DFT results

non-crystalline Si0.627N0.373:H (17 at.% H, 2.499 g/cm3) by r²SCAN+rVV10 (remark: a learned potential made the glass) → Young's modulus 143 GPa, ⟨CN⟩ 3.60, mean bond length 1.955 angstrom, energy of formation from the elements -0.480 eV atom⁻¹, p 0.46 GPa
non-crystalline Si35O55.3N9.8 by r²SCAN (remark: a learned potential made the glass) → static dielectric constant ε0 4.49
non-crystalline Ta-Nb-Ge-O (cation ratio Ta:Nb:Ge = 52:41:7) by r²SCAN with HSE06's shift (remark: a learned potential made the glass) → theoretical Tauc-plot optical bandgap 4.32 eV, RI at 633 nm 2.077
non-crystalline In-Al-Sn-O (cation ratio In:Al:Sn = 53:40:7) by r²SCAN (remark: a learned potential made the glass) → static dielectric constant ε0 14.8